DFT results

wurtzite GaN (P63mc, #186), Li_Ga–F_i center, charge -2, spin 1/2, about Cs symmetry, nucleus: Ga with 4 N at 1.93 to 1.98 Å, 1.93 Å from the atom with the most spin, mean of 2 alike by r2SCAN on HSE06 geometries -> ⁶⁹Ga quadrupole coupling constant 19.8 MHz, site spin magnetisation (Voronoi-cell integration) -0.008 electrons
β-Ga2O3, point defect K_Ga, charge +1, spin 3/2, on the Ga site with 4 O at a mean 1.84 Å, about C1 symmetry, nucleus: Ga with 6 O at 1.93 to 2.09 Å, 1.98 Å from the atom with the most spin by PBEsol on HSE06 geometries (remark: a lower, rearranged state exists) -> ⁶⁹Ga quadrupole coupling constant 12.8 MHz, site spin magnetisation (Voronoi-cell integration) -0.006 electrons